Calculated properties

r2SCAN+rVV10 with HSE06 band edges gives cubic ScN(100) deposited on tetragonal HfO2(001) a valence offset (film less substrate) of 3.00 eV and a conduction offset (film less substrate) of -2.38 eV.